Calculated properties

Crystal; Space group; System; Theory; Remark; Result
atomic H adsorbed on Al-terminated RuAl(100) precovered with 2.5 Me-amd per nm²; -; 1.61 nm² cell, Me-amd: N,N'-dimethylacetamidinate; rev-vdW-DF2; -; "q_ads (Bader) -0.76 e; Δφ on adsorption 0.18 eV; highest harmonic vibrational frequency of the adsorbate 1560 cm-1"
amorphous In-Ga oxide (In:Ga = 1:1); -; "O atom (neighbours Ga at 1.82 Å (which has 4 O), Ga at 2.08 Å (4 O), In at 2.15 Å (6 O), In at 2.27 Å (6 O); 2.36 Å from the defect) at an O vacancy (charge 0; the missing O was bonded to 1 In and 2 Ga; nearest metals In at 1.5 Å, Ga at 1.8 Å, Ga at 2.5 Å, Ga at 3.0 Å and Ga at 3.6 Å), 1 eV broadening, energy scale calibrated to ZnO's measured peak"; r2SCAN with half a core hole; "not checked against measurements; a learned potential made the glass"; "absolute height of the 1st of 3 peaks in the oxygen K-edge absorption spectrum 1.33 Mb; absolute height of the 2nd of 3 peaks in the oxygen K-edge absorption spectrum 0.71 Mb; absolute height of the 3rd of 3 oxygen K-edge absorption peaks 0.52 Mb"
MFM capacitor at 0 V (ferroelectric: Pca21 Hf0.5Zr0.5O2 (111), both electrodes: Ir (111)); -; 6 cation planes thick, ordered alloy, fcc Ir strained to fit the film, abrupt single-domain model, polarization counted from cubic fluorite, with 1/2 O added for each outermost cation at its top interface, at the top electrode; TASK on r2SCAN+rVV10 geometries; "the same calculation in r2SCAN+rVV10 missed its lab check; includes any change in the interface's bonding"; change in electron Schottky barrier height on polarization reversal (P away from minus toward the electrode) 0.32 eV
reaction Hf(cyclo[CCHCHCHCH])(Cp)* → Hf(Cp)* + cyclo[CCHCHCHCH]* on Si-terminated HfSi(210) (axes b < c < a); -; -; harmonic transition-state theory on r2SCAN+rVV10//rev-vdW-DF2; the same calculation in rev-vdW-DF2 missed its lab check on barriers; "log10 k_f(200 °C) in s⁻¹ 1.5; log10 k_f(300 °C) in s⁻¹ 3.5; log10 k_f(400 °C) in s⁻¹ 4.9; log₁₀(k_−1/s⁻¹), reverse step, per site with θ = 1 for each reacting adsorbate, T = 300 °C 7.4"
indium zinc oxide (amorphous, 2 In per 1 Zn); -; "O atom (bonded to 2 In and 2 Zn; 3.30 Å from the defect) at an O vacancy (charge 0; the missing O was bonded to 3 In; nearest metals In at 1.3 Å, In at 1.7 Å, In at 3.4 Å, Zn at 3.5 Å and In at 3.5 Å)"; r2SCAN; "not checked against measurements; a learned potential made the glass; the structure isn't a minimum in HSE06; it may ionize in a larger cell; includes a lasting rearrangement of the glass; with the core hole its sign may differ"; "initial-state contribution to the O 1s binding energy shift from the average over O atoms in the defect-free film 0.17 eV; ΔE_B(O 1s, initial state) with respect to the same site in the defect-free cell -0.12 eV"
gaseous ZrClBr; -; name: bromochlorozirconium; binary-encounter-Bethe (BEB) theory on G0W0 levels//ωB97X-D3(BJ); not checked against measurements; "peak electron-impact total ionization cross section (TICS) 13.4 Å²; electron energy E_max at peak ionization cross section 60 eV"
non-crystalline HfOF2; -; reaction Hf(C2H5)* + 3 F* → Hf vacancy + HfF3(C2H5)(g) at a top Hf atom (originally bonded to 6 F), 1.39 nm² cell; RPBE//r2SCAN+rVV10; "not checked against measurements; a state may be metastable; one site of one small amorphous model"; desorption energy (E_des) of the etch product 0.54 eV
H-terminated Si(110) (one H per surface Si atom); -; etch step (*Si)(*SiH)2Si• + Cl2(g) → (*Si)(*SiH)2SiCl + Cl(g) (the dangling bond taking Cl from Cl2), 1.25 nm² cell; r2SCAN+rVV10; "not checked against measurements; without the halogen atom's spin-orbit coupling"; adsorption energy ΔE_ads of the unreacted species (more negative = more strongly bound) -0.25 eV
surface of amorphous HfO2, initially bare, where 5.0 O per nm² are each replaced by 2 F; -; recoil ejection of HfF5 from the surface, kick along the outward normal to the group HfF5 as a whole with ligands that it shared with its neighbours, which has 1 Hf-F and 4 F-Hf bonds to the surface and whose Hf lies 1.87 Å below the highest atom, 1.19 nm² cell at 0 K; HSE06 on r2SCAN geometries; "not checked against measurements; a learned potential made the glass"; single-point removal energy of neutral HfF5 with no geometry optimization 13.06 eV
bond scission in Ni(CH2CHCH2)2* to give Ni(CH2CHCH2)* and CH2CHCH2* on Si-terminated NiSi2(111) with a pre-existing Ni adlayer of 15.6 atoms per nm²; -; 1.15 nm² cell; harmonic transition-state theory on RPBE//rev-vdW-DF2; an earlier saddle may be higher; "log₁₀(k_−1/s⁻¹), reverse step, per site with θ = 1 for each reacting adsorbate, T = 300 °C 9.4; reactive sticking coefficient at 300 °C (log10) 0.0"
homogeneous gas reaction RuO4 + HF → RuO3(OH)F (addition route); -; -; ωB97M-V//ωB97X-D3(BJ); -; "Eckart tunnelling correction κ for the highest-energy TS at 100 °C 1.4; Eckart tunnelling correction κ for the highest-energy TS at 200 °C 1.2; Eckart tunnelling correction κ for the highest-energy TS at 300 °C 1.2; Eckart tunnelling correction κ for the highest-energy TS at 400 °C 1.1"
silicon carbodiimide nitride (Si2CN4); Aea2; Si-site Re, with the pure elements as reservoirs; rev-vdW-DF2 with HSE06 band edges; not checked against measurements; "defect formation energy E^f for a mid-gap Fermi level 5.97 eV; equilibrium charge state for a mid-gap Fermi level 0.00 e"